Relaxed structures from a DFT study of Pt on Si's site next to Sb on Si's site in Si (Fd-3m)

They can include metastable forms and reference structures, such as a clean host or a free molecule. Learned potentials proposed many of the starting structures, and made any amorphous part.

A periodic cell (PtSbSi214, charge -1), relaxed in HSE06:
216
Lattice="16.3327 0 0 0 0 16.3327 0 -16.3327 0" pbc="T T T"
Pt 14.25 -2.001 0.474
Si 0.85 -4.933 0.604
Si 6.126 -15.651 0.68
Si 0.761 -15.558 0.675
Si 11.52 -15.604 0.651
Si 3.437 -12.895 0.683
Si 8.834 -12.918 0.672
Si 14.29 -12.926 0.675
Si 0.682 -10.21 0.68
Si 6.138 -10.221 0.68
Si 11.568 -10.21 0.68
Si 3.451 -7.534 0.679
Si 8.812 -7.52 0.683
Si 14.291 -7.495 0.687
Si 6.127 -4.765 0.68
Si 11.475 -4.844 0.676
Si 3.412 -2.042 0.687
Si 8.843 -2.041 0.675
Si 12.936 -0.688 1.808
Si 4.777 -14.281 2.042
Si 10.184 -14.267 2.032
Si 15.669 -14.275 2.037
Si 2.047 -11.565 2.044
Si 7.488 -11.572 2.041
Si 12.931 -11.57 2.04
Si 4.793 -8.876 2.048
Si 10.198 -8.86 2.042
Si 15.652 -8.857 2.046
Si 12.895 -6.155 2.033
Si 7.482 -6.13 2.044
Si 4.774 -3.403 2.046
Si 10.191 -3.419 2.037
Sb 15.698 -3.449 1.989
Si 7.487 -0.682 2.04
Si 2.072 -0.646 2.033
Si 2.122 -6.206 2.066
Si 14.273 -15.701 3.291
Si 11.617 -2.024 3.293
Si 8.855 -15.655 3.396
Si 3.424 -15.639 3.41
Si 0.68 -12.919 3.409
Si 6.137 -12.933 3.406
Si 11.572 -12.939 3.396
Si 3.408 -10.213 3.409
Si 8.849 -10.221 3.406
Si 14.289 -10.213 3.41
Si 0.686 -7.507 3.411
Si 6.129 -7.492 3.409
Si 11.556 -7.508 3.41
Si 3.423 -4.77 3.411
Si 8.836 -4.764 3.409
Si 6.13 -2.04 3.41
Si 14.232 -4.881 3.491
Si 0.798 -1.983 3.491
Si 12.95 -14.327 4.717
Si 12.914 -3.385 4.736
Si 10.243 -0.7 4.717
Si 15.635 -0.665 4.736
Si 2.041 -14.289 4.763
Si 7.496 -14.299 4.765
Si 4.769 -11.576 4.766
Si 10.216 -11.579 4.764
Si 15.654 -11.567 4.774
Si 2.047 -8.857 4.777
Si 7.493 -8.852 4.766
Si 12.929 -8.856 4.774
Si 15.662 -6.173 4.807
Si 4.774 -6.13 4.777
Si 10.206 -6.125 4.763
Si 2.09 -3.412 4.807
Si 7.484 -3.405 4.775
Si 4.773 -0.679 4.774
Si 0.669 -15.652 6.115
Si 6.136 -15.653 6.131
Si 11.58 -15.664 6.096
Si 14.288 -12.951 6.107
Si 3.405 -12.934 6.128
Si 8.853 -12.936 6.125
Si 0.681 -10.21 6.141
Si 6.127 -10.21 6.126
Si 11.569 -10.219 6.131
Si 3.401 -7.484 6.135
Si 8.851 -7.488 6.128
Si 0.68 -4.763 6.134
Si 6.127 -4.764 6.141
Si 11.568 -4.752 6.115
Si 8.867 -2.038 6.107
Si 14.294 -2.045 6.106
Si 14.291 -7.513 6.156
Si 3.43 -2.042 6.156
Si 4.765 -14.295 7.488
Si 10.22 -14.304 7.47
Si 15.649 -14.295 7.486
Si 2.045 -11.575 7.492
Si 7.489 -11.573 7.484
Si 12.934 -11.586 7.482
Si 15.655 -8.856 7.512
Si 4.766 -8.849 7.488
Si 10.212 -8.849 7.488
Si 2.039 -6.122 7.497
Si 7.492 -6.128 7.492
Si 12.931 -6.115 7.484
Si 4.773 -3.405 7.512
Si 10.211 -3.4 7.486
Si 15.647 -3.398 7.487
Si 2.031 -0.682 7.484
Si 7.502 -0.684 7.482
Si 12.934 -0.685 7.475
Si 3.395 -15.652 8.844
Si 8.862 -15.655 8.844
Si 14.29 -15.659 8.849
Si 0.678 -12.935 8.847
Si 6.126 -12.93 8.846
Si 11.572 -12.945 8.844
Si 8.847 -10.209 8.846
Si 14.286 -10.214 8.849
Si 11.569 -7.478 8.844
Si 8.852 -4.761 8.847
Si 6.131 -2.037 8.849
Si 11.575 -2.04 8.849
Si 3.402 -10.207 8.85
Si 0.674 -7.475 8.865
Si 6.124 -7.486 8.85
Si 3.391 -4.757 8.865
Si 14.287 -4.755 8.855
Si 0.672 -2.038 8.855
Si 2.036 -14.297 10.212
Si 7.491 -14.294 10.199
Si 12.929 -14.301 10.216
Si 4.764 -11.569 10.209
Si 10.21 -11.575 10.199
Si 15.651 -11.566 10.198
Si 2.041 -8.842 10.21
Si 7.486 -8.847 10.209
Si 12.93 -8.837 10.206
Si 4.759 -6.124 10.21
Si 10.213 -6.12 10.212
Si 15.647 -6.107 10.23
Si 2.024 -3.397 10.23
Si 7.482 -3.401 10.198
Si 12.931 -3.395 10.225
Si 4.754 -0.681 10.206
Si 10.218 -0.679 10.216
Si 15.644 -0.682 10.225
Si 11.584 -15.668 11.597
Si 0.674 -15.649 11.582
Si 6.12 -15.649 11.556
Si 3.398 -12.929 11.567
Si 8.849 -12.933 11.563
Si 14.291 -12.915 11.552
Si 0.678 -10.207 11.56
Si 6.123 -10.207 11.57
Si 11.566 -10.204 11.556
Si 3.396 -7.48 11.573
Si 8.846 -7.482 11.567
Si 14.279 -7.47 11.583
Si 6.124 -4.761 11.56
Si 11.565 -4.757 11.582
Si 0.653 -4.736 11.613
Si 3.387 -2.03 11.583
Si 8.831 -2.042 11.552
Si 14.283 -2.034 11.602
Si 4.764 -14.291 12.921
Si 10.208 -14.291 12.929
Si 15.642 -14.264 12.914
Si 2.039 -11.562 12.925
Si 7.488 -11.571 12.925
Si 12.927 -11.56 12.917
Si 4.759 -8.842 12.929
Si 10.208 -8.847 12.921
Si 15.647 -8.85 12.919
Si 2.033 -6.117 12.935
Si 7.479 -6.123 12.925
Si 4.766 -3.398 12.919
Si 10.181 -3.392 12.914
Si 7.476 -0.677 12.917
Si 12.933 -6.098 12.963
Si 15.626 -3.377 13.003
Si 2.015 -0.683 12.963
Si 12.936 -0.686 12.991
Si 3.405 -15.644 14.289
Si 8.83 -15.648 14.28
Si 14.318 -15.611 14.303
Si 0.684 -12.921 14.284
Si 6.12 -12.927 14.285
Si 11.565 -12.914 14.28
Si 3.4 -10.204 14.288
Si 8.843 -10.204 14.285
Si 14.289 -10.206 14.286
Si 0.671 -7.493 14.282
Si 6.121 -7.483 14.288
Si 11.561 -7.488 14.289
Si 3.41 -4.754 14.282
Si 8.838 -4.767 14.284
Si 11.527 -2.068 14.303
Si 6.123 -2.04 14.286
Si 14.235 -4.705 14.38
Si 0.622 -1.986 14.38
Si 7.478 -14.286 15.646
Si 12.919 -14.269 15.636
Si 2.098 -14.231 15.645
Si 4.777 -11.551 15.647
Si 10.203 -11.562 15.646
Si 15.652 -11.566 15.648
Si 7.468 -8.86 15.647
Si 12.927 -8.847 15.649
Si 10.148 -6.181 15.645
Si 15.637 -6.137 15.638
Si 2.054 -3.388 15.638
Si 7.483 -3.402 15.648
Si 4.764 -0.677 15.649
Si 10.186 -0.67 15.636
Si 2.039 -8.847 15.652
Si 4.763 -6.123 15.652
Si 12.766 -3.406 15.76
Si 15.656 -0.516 15.76

A periodic cell (PtSbSi214, net moment 1 μB), relaxed in HSE06:
216
Lattice="16.3327 0 0 0 0 16.3327 0 -16.3327 0" pbc="T T T"
Si 0.674 -15.652 0.677
Si 6.11 -15.655 0.67
Si 11.562 -15.648 0.689
Si 3.399 -12.938 0.672
Si 8.841 -12.932 0.686
Si 14.285 -12.927 0.688
Si 0.679 -10.211 0.68
Si 6.123 -10.21 0.679
Si 11.566 -10.209 0.688
Si 3.405 -7.488 0.673
Si 8.847 -7.486 0.68
Si 14.289 -7.481 0.687
Si 0.678 -4.758 0.673
Si 6.127 -4.766 0.674
Si 11.569 -4.76 0.682
Si 3.398 -2.04 0.671
Si 8.844 -2.041 0.684
Si 14.287 -2.037 0.679
Si 4.76 -14.292 2.038
Si 15.65 -14.292 2.043
Si 2.041 -11.574 2.034
Si 7.484 -11.568 2.043
Si 15.648 -8.861 2.03
Si 4.764 -8.848 2.038
Si 10.207 -8.845 2.045
Si 2.043 -6.125 2.027
Si 7.487 -6.125 2.04
Si 12.928 -6.118 2.046
Si 4.769 -3.401 2.027
Si 10.207 -3.399 2.042
Si 15.649 -3.4 2.037
Si 2.041 -0.678 2.035
Si 7.495 -0.675 2.032
Si 12.929 -0.678 2.045
Si 10.205 -14.289 2.052
Si 12.926 -11.571 2.052
Si 3.402 -15.653 3.4
Si 8.857 -15.655 3.417
Si 14.292 -15.653 3.409
Si 0.679 -12.927 3.397
Si 6.127 -12.936 3.401
Si 11.57 -12.936 3.415
Si 3.407 -10.217 3.395
Si 8.849 -10.21 3.404
Si 14.291 -10.21 3.406
Si 0.688 -7.513 3.367
Si 6.128 -7.489 3.399
Si 11.572 -7.485 3.404
Si 3.411 -4.769 3.386
Si 8.853 -4.766 3.401
Si 14.293 -4.759 3.404
Si 0.682 -2.042 3.395
Si 6.151 -2.047 3.376
Si 11.566 -2.038 3.403
Si 2.046 -8.854 4.75
Si 15.652 -6.173 4.714
Si 2.049 -3.409 4.741
Si 4.806 -0.68 4.721
Si 2.04 -14.283 4.758
Si 7.489 -14.292 4.767
Si 12.938 -14.294 4.78
Si 4.767 -11.575 4.76
Si 10.209 -11.571 4.768
Si 15.654 -11.571 4.766
Si 7.489 -8.848 4.763
Si 12.929 -8.849 4.765
Si 4.77 -6.125 4.757
Si 10.213 -6.124 4.765
Si 7.5 -3.401 4.759
Si 12.924 -3.395 4.765
Si 10.234 -0.675 4.791
Si 15.659 -0.683 4.765
Si 0.706 -4.845 6.046
Si 6.127 -15.653 6.125
Si 0.669 -15.632 6.121
Si 3.402 -12.927 6.125
Si 8.855 -12.938 6.128
Si 14.297 -12.93 6.136
Si 0.683 -10.203 6.117
Si 6.132 -10.217 6.12
Si 11.571 -10.21 6.126
Si 3.416 -7.501 6.111
Si 8.854 -7.488 6.123
Si 14.291 -7.489 6.122
Si 6.141 -4.769 6.116
Si 11.57 -4.76 6.13
Si 3.47 -2.06 6.057
Si 8.856 -2.04 6.129
Si 14.282 -2.028 6.128
Si 11.616 -15.659 6.176
Si 15.576 -3.575 7.328
Si 2.181 -0.613 7.346
Si 4.769 -14.283 7.488
Si 10.218 -14.292 7.498
Si 15.653 -14.284 7.523
Si 2.048 -11.554 7.48
Si 7.493 -11.574 7.486
Si 12.93 -11.567 7.491
Si 4.778 -8.854 7.481
Si 10.206 -8.853 7.487
Si 15.651 -8.849 7.482
Si 2.052 -6.153 7.475
Si 7.501 -6.125 7.485
Si 12.918 -6.138 7.487
Si 4.786 -3.409 7.478
Si 10.22 -3.392 7.495
Si 7.492 -0.678 7.486
Si 13.01 -0.665 7.587
Si 0.685 -12.9 8.842
Si 6.13 -12.927 8.848
Si 3.41 -10.203 8.845
Si 8.847 -10.211 8.848
Si 14.288 -10.202 8.849
Si 0.684 -7.497 8.843
Si 6.16 -7.513 8.84
Si 11.558 -7.492 8.85
Si 3.481 -4.845 8.822
Si 8.854 -4.758 8.849
Sb 0.766 -2.163 8.761
Si 6.132 -2.041 8.845
Si 8.851 -15.652 8.853
Si 3.406 -15.632 8.858
Si 11.549 -12.903 8.855
Si 14.271 -4.785 8.86
Si 11.584 -2.037 8.866
Si 14.336 -15.564 9.008
Si 2.004 -14.284 10.207
Si 7.484 -14.292 10.21
Si 12.893 -14.231 10.244
Si 4.761 -11.571 10.206
Si 10.195 -11.556 10.218
Si 15.646 -11.557 10.214
Si 7.497 -8.861 10.212
Si 2.046 -8.849 10.209
Si 12.925 -8.844 10.211
Si 4.814 -6.173 10.208
Si 10.206 -6.124 10.212
Si 15.656 -6.136 10.203
Si 7.49 -3.4 10.21
Si 12.943 -3.389 10.23
Si 4.763 -0.683 10.201
Si 10.213 -0.673 10.218
Pt 15.624 -0.696 10.235
Si 2.199 -3.575 10.284
Si 0.519 -15.565 11.524
Si 6.118 -15.653 11.568
Si 11.561 -15.639 11.588
Si 3.391 -12.93 11.563
Si 8.839 -12.927 11.575
Si 14.266 -12.883 11.594
Si 0.678 -10.202 11.572
Si 6.121 -10.21 11.569
Si 11.555 -10.192 11.576
Si 3.406 -7.489 11.569
Si 8.84 -7.481 11.571
Si 14.287 -7.484 11.572
Si 0.668 -4.785 11.589
Si 6.123 -4.759 11.567
Si 11.569 -4.763 11.572
Si 3.399 -2.028 11.578
Si 8.848 -2.037 11.573
Si 14.251 -1.988 11.609
Si 4.747 -14.294 12.922
Si 10.196 -14.284 12.94
Si 2.036 -11.567 12.93
Si 7.475 -11.571 12.934
Si 4.762 -8.849 12.931
Si 10.196 -8.837 12.937
Si 15.649 -8.843 12.935
Si 2.04 -6.138 12.942
Si 7.481 -6.118 12.932
Si 12.926 -6.123 12.934
Si 4.762 -3.395 12.936
Si 10.209 -3.398 12.934
Si 15.63 -3.389 12.917
Si 1.94 -0.665 12.85
Si 7.483 -0.678 12.931
Si 15.616 -14.231 12.967
Si 12.91 -11.537 12.95
Si 12.894 -0.675 12.966
Si 3.351 -15.659 14.244
Si 8.838 -15.648 14.298
Si 14.272 -15.639 14.299
Si 0.672 -12.903 14.311
Si 6.112 -12.936 14.29
Si 11.561 -12.923 14.299
Si 3.401 -10.21 14.289
Si 8.839 -10.209 14.294
Si 14.284 -10.192 14.305
Si 0.678 -7.492 14.302
Si 6.123 -7.485 14.288
Si 11.563 -7.482 14.296
Si 3.398 -4.76 14.29
Si 8.845 -4.76 14.291
Si 14.288 -4.763 14.291
Si 0.661 -2.037 14.276
Si 6.124 -2.038 14.294
Si 11.543 -2.035 14.316
Si 2.03 -14.292 15.642
Si 4.762 -6.124 15.647
Si 2.032 -3.392 15.64
Si 4.736 -0.675 15.626
Si 15.642 -0.673 15.646
Si 7.475 -14.289 15.655
Si 12.92 -14.284 15.664
Si 4.759 -11.571 15.651
Si 10.2 -11.566 15.659
Si 15.642 -11.556 15.665
Si 2.041 -8.853 15.654
Si 7.482 -8.845 15.653
Si 12.923 -8.837 15.664
Si 10.205 -6.119 15.655
Si 15.648 -6.124 15.654
Si 7.486 -3.399 15.653
Si 12.926 -3.399 15.651
Si 10.192 -0.676 15.668

A periodic cell (PtSbSi214, charge +1), relaxed in HSE06:
216
Lattice="16.3327 0 0 0 0 16.3327 0 -16.3327 0" pbc="T T T"
Si 6.112 -15.652 0.675
Si 0.676 -15.649 0.684
Si 11.558 -15.645 0.697
Si 3.4 -12.934 0.677
Si 8.841 -12.928 0.687
Si 14.284 -12.918 0.697
Si 0.68 -10.21 0.678
Si 6.124 -10.209 0.679
Si 11.567 -10.201 0.686
Si 3.407 -7.492 0.67
Si 8.849 -7.484 0.679
Si 14.292 -7.472 0.675
Si 0.68 -4.763 0.676
Si 6.131 -4.768 0.67
Si 11.573 -4.76 0.677
Si 3.402 -2.041 0.676
Si 8.849 -2.041 0.678
Si 14.288 -2.037 0.684
Si 4.759 -14.291 2.041
Si 15.649 -14.288 2.046
Si 2.039 -11.571 2.036
Si 7.483 -11.568 2.045
Si 15.647 -8.861 2.027
Si 4.764 -8.85 2.038
Si 10.207 -8.843 2.045
Si 2.044 -6.134 2.026
Si 7.489 -6.125 2.038
Si 12.93 -6.12 2.04
Si 4.773 -3.405 2.026
Si 10.21 -3.4 2.036
Si 15.651 -3.404 2.037
Si 2.043 -0.679 2.037
Si 7.5 -0.675 2.027
Si 12.927 -0.677 2.046
Si 10.202 -14.285 2.056
Si 12.925 -11.562 2.056
Si 3.403 -15.655 3.401
Si 8.852 -15.652 3.416
Si 14.291 -15.652 3.407
Si 0.678 -12.925 3.4
Si 6.125 -12.935 3.402
Si 11.569 -12.93 3.415
Si 3.407 -10.218 3.396
Si 8.849 -10.209 3.404
Si 14.292 -10.213 3.415
Si 0.69 -7.519 3.369
Si 6.13 -7.491 3.397
Si 11.574 -7.486 3.402
Si 3.416 -4.776 3.381
Si 8.857 -4.768 3.396
Si 14.294 -4.764 3.401
Si 6.159 -2.05 3.369
Si 0.685 -2.045 3.392
Si 11.564 -2.039 3.4
Si 15.652 -6.177 4.711
Si 2.054 -3.415 4.733
Si 4.816 -0.681 4.711
Si 2.041 -14.281 4.756
Si 7.487 -14.291 4.768
Si 12.935 -14.296 4.777
Si 4.766 -11.575 4.761
Si 10.208 -11.569 4.77
Si 15.652 -11.585 4.782
Si 2.044 -8.862 4.754
Si 7.489 -8.85 4.763
Si 12.93 -8.847 4.768
Si 4.771 -6.131 4.757
Si 10.215 -6.127 4.761
Si 7.501 -3.405 4.754
Si 12.92 -3.401 4.756
Si 10.225 -0.68 4.782
Si 15.659 -0.687 4.756
Si 0.712 -4.85 6.038
Si 3.489 -2.073 6.039
Si 6.126 -15.655 6.124
Si 0.672 -15.641 6.112
Si 3.401 -12.93 6.127
Si 8.851 -12.934 6.128
Si 0.68 -10.212 6.125
Si 6.131 -10.218 6.12
Si 11.573 -10.211 6.128
Si 3.416 -7.507 6.112
Si 8.857 -7.492 6.12
Si 14.294 -7.487 6.124
Si 6.146 -4.776 6.112
Si 11.569 -4.761 6.126
Si 8.851 -2.041 6.125
Si 14.281 -2.033 6.112
Si 11.596 -15.651 6.157
Si 14.291 -12.956 6.157
Si 15.575 -3.577 7.311
Si 2.216 -0.603 7.311
Si 4.771 -14.281 7.487
Si 10.211 -14.292 7.496
Si 15.658 -14.331 7.55
Si 2.041 -11.568 7.486
Si 7.491 -11.571 7.488
Si 12.931 -11.571 7.496
Si 4.773 -8.862 7.483
Si 10.21 -8.852 7.488
Si 15.651 -8.851 7.484
Si 2.054 -6.155 7.473
Si 7.501 -6.134 7.483
Si 12.92 -6.132 7.487
Si 4.795 -3.415 7.473
Si 10.208 -3.402 7.486
Si 7.49 -0.679 7.484
Si 12.97 -0.686 7.55
Sb 0.817 -2.179 8.71
Si 6.128 -12.925 8.849
Si 3.402 -10.212 8.847
Si 8.849 -10.21 8.847
Si 0.685 -7.496 8.843
Si 6.159 -7.519 8.838
Si 11.564 -7.488 8.849
Si 3.489 -4.85 8.815
Si 8.851 -4.763 8.847
Si 6.136 -2.045 8.843
Si 3.415 -15.641 8.855
Si 8.843 -15.649 8.851
Si 0.674 -12.919 8.854
Si 11.543 -12.904 8.853
Si 14.288 -10.204 8.851
Si 14.281 -4.776 8.855
Si 11.558 -2.034 8.854
Si 14.255 -15.616 9.007
Si 1.978 -14.331 10.202
Si 7.482 -14.288 10.211
Si 4.745 -11.585 10.207
Si 10.195 -11.555 10.221
Si 15.642 -11.562 10.218
Si 2.043 -8.851 10.209
Si 7.5 -8.861 10.213
Si 12.927 -8.842 10.211
Si 4.816 -6.177 10.207
Si 10.225 -6.106 10.207
Si 15.659 -6.132 10.201
Si 7.49 -3.404 10.209
Si 12.97 -3.338 10.202
Si 4.771 -0.687 10.201
Si 10.201 -0.67 10.218
Pt 15.675 -0.702 10.185
Si 12.874 -14.235 10.258
Si 2.216 -3.577 10.285
Si 6.12 -15.652 11.569
Si 0.521 -15.616 11.605
Si 11.528 -15.626 11.595
Si 3.37 -12.956 11.569
Si 8.831 -12.918 11.575
Si 14.265 -12.889 11.595
Si 0.676 -10.204 11.572
Si 6.112 -10.213 11.568
Si 11.558 -10.191 11.575
Si 3.403 -7.487 11.566
Si 8.852 -7.472 11.568
Si 14.291 -7.481 11.569
Si 0.672 -4.776 11.579
Si 6.126 -4.764 11.566
Si 11.596 -4.73 11.569
Si 3.415 -2.033 11.579
Si 8.843 -2.037 11.572
Si 14.256 -1.881 11.604
Si 4.75 -14.295 12.925
Si 2.031 -11.571 12.929
Si 7.472 -11.562 12.935
Si 4.759 -8.847 12.93
Si 10.202 -8.832 12.935
Si 15.649 -8.842 12.933
Si 2.041 -6.132 12.94
Si 7.487 -6.12 12.93
Si 12.935 -6.111 12.925
Si 4.771 -3.401 12.94
Si 10.211 -3.391 12.929
Si 15.658 -3.338 12.89
Si 1.978 -0.686 12.89
Si 7.482 -0.677 12.933
Si 10.178 -14.27 12.951
Si 15.601 -14.235 12.986
Si 12.909 -11.539 12.951
Si 12.874 -0.63 12.986
Si 3.37 -15.651 14.264
Si 8.831 -15.645 14.302
Si 14.265 -15.626 14.332
Si 0.675 -12.904 14.317
Si 6.112 -12.93 14.291
Si 11.557 -12.917 14.303
Si 3.4 -10.211 14.287
Si 8.841 -10.201 14.293
Si 14.284 -10.191 14.302
Si 0.678 -7.488 14.296
Si 6.125 -7.486 14.286
Si 11.569 -7.473 14.291
Si 3.401 -4.761 14.291
Si 8.851 -4.76 14.287
Si 14.291 -4.73 14.264
Si 0.674 -2.034 14.302
Si 6.128 -2.039 14.296
Si 11.543 -2.035 14.317
Si 2.031 -14.291 15.649
Si 2.039 -8.852 15.65
Si 4.766 -6.127 15.645
Si 15.652 -6.106 15.635
Si 7.491 -3.4 15.65
Si 12.931 -3.391 15.649
Si 4.745 -0.68 15.635
Si 7.472 -14.285 15.658
Si 12.909 -14.27 15.682
Si 4.757 -11.569 15.652
Si 10.199 -11.559 15.661
Si 15.639 -11.555 15.665
Si 7.483 -8.843 15.653
Si 12.925 -8.832 15.658
Si 10.208 -6.118 15.652
Si 2.041 -3.402 15.652
Si 10.195 -0.667 15.665
Si 15.642 -0.67 15.659

A periodic cell (PtSbSi214, net moment 1 μB), relaxed in HSE06:
216
Lattice="16.3327 0 0 0 0 16.3327 0 -16.3327 0" pbc="T T T"
Si 0.674 -15.651 0.674
Si 6.112 -15.653 0.677
Si 11.568 -15.648 0.685
Si 3.399 -12.935 0.675
Si 8.846 -12.93 0.688
Si 14.287 -12.929 0.685
Si 0.68 -10.209 0.682
Si 6.125 -10.209 0.679
Si 11.569 -10.207 0.688
Si 3.405 -7.487 0.674
Si 8.848 -7.485 0.679
Si 14.292 -7.473 0.678
Si 0.678 -4.755 0.667
Si 6.126 -4.766 0.674
Si 11.575 -4.759 0.675
Si 3.394 -2.039 0.667
Si 8.848 -2.041 0.683
Si 14.291 -2.035 0.674
Si 4.757 -14.291 2.042
Si 15.65 -14.293 2.042
Si 2.04 -11.574 2.038
Si 7.485 -11.569 2.043
Si 15.648 -8.858 2.031
Si 4.764 -8.848 2.038
Si 10.208 -8.846 2.043
Si 2.04 -6.124 2.024
Si 7.487 -6.125 2.038
Si 12.931 -6.118 2.042
Si 4.763 -3.401 2.024
Si 10.213 -3.4 2.038
Si 15.65 -3.399 2.035
Si 2.038 -0.678 2.035
Si 7.497 -0.676 2.031
Si 12.932 -0.678 2.042
Si 10.212 -14.29 2.05
Si 12.929 -11.573 2.05
Si 3.398 -15.654 3.403
Si 8.858 -15.654 3.411
Si 14.293 -15.654 3.41
Si 0.678 -12.93 3.401
Si 6.126 -12.935 3.401
Si 11.576 -12.936 3.416
Si 3.407 -10.217 3.395
Si 8.85 -10.21 3.404
Si 14.294 -10.218 3.411
Si 0.687 -7.509 3.37
Si 6.129 -7.49 3.398
Si 11.574 -7.487 3.401
Si 3.408 -4.769 3.385
Si 8.856 -4.768 3.396
Si 14.294 -4.758 3.403
Si 0.681 -2.041 3.396
Si 6.149 -2.048 3.37
Si 11.569 -2.039 3.401
Si 15.653 -6.168 4.718
Si 2.048 -3.409 4.743
Si 4.807 -0.681 4.718
Si 2.035 -14.287 4.766
Si 7.491 -14.292 4.762
Si 12.938 -14.299 4.785
Si 4.766 -11.575 4.761
Si 10.211 -11.572 4.766
Si 15.651 -11.587 4.781
Si 2.043 -8.856 4.75
Si 12.931 -8.852 4.762
Si 7.489 -8.85 4.762
Si 4.767 -6.127 4.754
Si 10.214 -6.127 4.761
Si 7.496 -3.404 4.75
Si 12.926 -3.395 4.766
Si 10.227 -0.679 4.782
Si 15.657 -0.685 4.769
Si 6.13 -15.653 6.119
Si 0.667 -15.64 6.133
Si 3.402 -12.929 6.126
Si 8.854 -12.936 6.125
Si 0.682 -10.209 6.119
Si 6.131 -10.217 6.12
Si 11.575 -10.214 6.125
Si 3.413 -7.502 6.11
Si 8.856 -7.491 6.12
Si 14.292 -7.49 6.119
Si 0.702 -4.835 6.056
Si 6.141 -4.773 6.111
Si 11.568 -4.762 6.126
Si 3.474 -2.063 6.056
Si 8.849 -2.043 6.12
Si 14.28 -2.027 6.134
Si 11.6 -15.662 6.164
Si 14.301 -12.96 6.164
Si 15.584 -3.555 7.349
Si 2.194 -0.612 7.349
Si 4.777 -14.28 7.484
Si 10.213 -14.293 7.494
Si 2.042 -11.563 7.483
Si 7.495 -11.572 7.484
Si 12.932 -11.574 7.494
Si 4.772 -8.857 7.48
Si 10.211 -8.856 7.484
Si 15.651 -8.851 7.481
Si 2.052 -6.152 7.475
Si 7.497 -6.133 7.48
Si 12.919 -6.138 7.484
Si 4.791 -3.412 7.475
Si 10.203 -3.402 7.484
Si 7.491 -0.679 7.481
Si 15.646 -14.333 7.573
Si 12.974 -0.674 7.574
Si 8.845 -15.651 8.849
Si 6.133 -12.922 8.847
Si 3.406 -10.208 8.845
Si 8.85 -10.21 8.846
Si 14.29 -10.206 8.849
Si 0.683 -7.496 8.842
Si 6.159 -7.52 8.838
Si 11.561 -7.494 8.847
Si 3.491 -4.852 8.818
Si 8.847 -4.766 8.845
Sb 0.796 -2.158 8.785
Si 6.136 -2.044 8.842
Si 3.422 -15.629 8.857
Si 0.686 -12.915 8.853
Si 11.543 -12.903 8.854
Si 14.268 -4.783 8.857
Si 11.556 -2.046 8.854
Si 14.27 -15.628 9.043
Si 2.044 -14.268 10.213
Si 7.484 -14.289 10.21
Si 4.771 -11.561 10.206
Si 10.194 -11.555 10.218
Si 15.647 -11.563 10.215
Si 2.044 -8.85 10.209
Si 7.501 -8.862 10.211
Si 12.928 -8.845 10.21
Si 4.818 -6.179 10.208
Si 10.2 -6.132 10.206
Si 15.656 -6.133 10.201
Si 7.49 -3.404 10.209
Si 12.908 -3.405 10.213
Si 4.772 -0.684 10.201
Si 10.202 -0.675 10.215
Si 12.872 -14.232 10.252
Si 2.223 -3.584 10.289
Pt 15.654 -0.682 10.251
Si 0.592 -15.556 11.53
Si 14.197 -1.955 11.532
Si 6.122 -15.65 11.57
Si 11.535 -15.632 11.591
Si 3.413 -12.915 11.569
Si 8.834 -12.921 11.575
Si 14.271 -12.895 11.592
Si 0.678 -10.204 11.572
Si 6.125 -10.202 11.57
Si 11.56 -10.195 11.575
Si 3.403 -7.487 11.567
Si 8.841 -7.485 11.57
Si 14.29 -7.483 11.57
Si 0.669 -4.777 11.582
Si 6.126 -4.763 11.567
Si 11.554 -4.774 11.569
Si 3.416 -2.03 11.582
Si 8.843 -2.039 11.572
Si 4.758 -14.289 12.927
Si 10.183 -14.277 12.947
Si 2.039 -11.566 12.932
Si 7.476 -11.564 12.935
Si 12.916 -11.543 12.947
Si 4.76 -8.846 12.931
Si 10.203 -8.837 12.936
Si 15.65 -8.843 12.934
Si 2.037 -6.133 12.94
Si 7.485 -6.121 12.931
Si 12.928 -6.119 12.928
Si 4.772 -3.398 12.94
Si 10.205 -3.4 12.932
Si 15.629 -3.339 12.864
Si 1.977 -0.657 12.863
Si 7.483 -0.678 12.934
Si 15.637 -14.241 12.953
Si 12.881 -0.666 12.953
Si 3.371 -15.654 14.257
Si 8.833 -15.647 14.303
Si 14.279 -15.64 14.283
Si 0.673 -12.904 14.31
Si 6.118 -12.93 14.295
Si 11.562 -12.923 14.298
Si 3.4 -10.207 14.291
Si 8.845 -10.205 14.294
Si 14.286 -10.194 14.304
Si 0.677 -7.489 14.299
Si 6.123 -7.484 14.288
Si 11.569 -7.479 14.295
Si 3.398 -4.759 14.289
Si 8.846 -4.761 14.291
Si 14.293 -4.733 14.258
Si 0.665 -2.026 14.261
Si 6.128 -2.038 14.299
Si 11.543 -2.034 14.31
Si 2.033 -14.29 15.643
Si 4.762 -6.123 15.646
Si 15.646 -6.107 15.635
Si 2.028 -3.389 15.63
Si 12.929 -3.394 15.643
Si 4.745 -0.674 15.634
Si 15.643 -0.672 15.639
Si 7.476 -14.287 15.662
Si 12.926 -14.287 15.655
Si 4.759 -11.569 15.653
Si 10.204 -11.565 15.66
Si 15.646 -11.556 15.665
Si 2.04 -8.85 15.655
Si 7.484 -8.844 15.652
Si 12.926 -8.837 15.662
Si 10.208 -6.119 15.653
Si 7.489 -3.4 15.655
Si 10.195 -0.674 15.665
